Simulation summary

We ran r2SCAN on HSE06 geometries on the Si(B)–V(N) center in hexagonal boron nitride (charge +1, S = 1/2, close to C2 site symmetry, experimental lattice parameters) and found that its total spin-up minus spin-down population of the B atoms is 0.67 electrons, its total spin-up minus spin-down population of the N atoms is 0.17 electrons and its total spin-up minus spin-down population of the Si atoms is 0.16 electrons.